DFT results

La2YGa4 in Immm | DFT-r2SCAN | interband ε2 (3 eV): 11 | interband ε2 (5 eV): 9.1
PtS2 in Pbca | r²SCAN+rVV10 | mean Bader charge (Pt): 0.29 e | mean Bader charge (S): -0.15 e
Li2MnRh3O8 in R-3m, #166 | r²SCAN+U | magnetisation: 0.16 T | spin polarisation at Fermi level: 87 %
Tl2NiTiO6 in C2/m | r²SCAN+U | hole mass (along b): 1.3 m_e | hole mass (at 20° from the normal to the ab plane): 7.0 m_e
Sr2GaAl7 in P-4m2 | DFT-r2SCAN | states at the Fermi level per eV per atom of its element (Sr 4d): 0.17 | states at the Fermi level per eV per atom of its element (Ga 4s): 0.075 | states at the Fermi level per eV per atom of its element (Ga 4p): 0.14 | states at the Fermi level per eV per atom of its element (Al 3p): 0.17
Na4Sc3VTe8 in R-3m, #166 | r²SCAN+rVV10 | sizes of spin moments (with spin-orbit coupling, V): 2.22 μB | net spin moment (with spin-orbit coupling): 2.21 μB per formula unit
FeZn6 in Fm-3m, #225 | DFT-r2SCAN | log moment slope with log volume: 1.47 | hydrostatic bulk modulus: 94.6 GPa
CaPdZnSi2 in I-4m2, #119 | DFT-r2SCAN | wavelength (dip in reflectance): 670 nm | reflectance (dip in reflectance): 36 %
NiCo3Te8 in R-3m, #166 | r²SCAN+rVV10 | formation energy: -0.2 eV per atom
Ir2WGa in P4/mmm | DFT-r2SCAN (remark: metallic, and in good metals electrons carry most of the heat) | electronic thermal conductivity by Wiedemann Franz at 300 K: 76 W/(m K) | bulk over shear modulus: 2.13 | longitudinal sound speed: 5.07 km/s | transverse sound speed: 2.72 km/s | mean sound speed: 3.04 km/s | Debye temperature: 373 K | minimum lattice thermal conductivity: 0.99 W/(m K)
LaAu3Al4 in P4/mmm, #123 | DFT-r2SCAN | formation energy: -0.7 eV per atom
LiAgSn2Cl6 in R3, #146 | r²SCAN+rVV10 | energy above hull: 35 meV/atom | cohesive energy: 3.22 eV/atom | density: 3.61 g/cm³ | formation energy with spin-orbit coupling: -1.249 eV/atom
PbLaFe2O6 in Imm2, #44 | DFT-HSE06 | sizes of the largest moments within atomic spheres (Fe): 3.80 μB | sizes of the largest moments within atomic spheres (O): 0.14 μB
Hf2MoAl3 in R-3m | DFT-r2SCAN | quadrupole coupling size (Mo): 3.81 MHz | highest NQR line (Mo): 1.14 MHz | field gradient Vzz (Al): -2.97 ×10²¹ V/m² | field gradient's asymmetry (Al): 0.06 | quadrupole coupling size (Al): 10.5 MHz | highest NQR line (Al): 3.16 MHz
KGa3Cl8 in C2/m, #12 | r²SCAN with spin–orbit coupling | valence spin splitting: 0.00 meV | valence spin splitting coefficient α: 0.00 eV Å | conduction spin splitting: 0.00 meV | conduction spin splitting coefficient α: 0.00 eV Å
NiV2(PO4)3 in P-1 | r²SCAN+U | elastic constant (C24): -7.1 GPa | elastic constant (C25): -3.0 GPa | elastic constant (C26): -19.3 GPa | elastic constant (C34): -11.4 GPa | elastic constant (C35): -18.1 GPa | elastic constant (C36): -7.7 GPa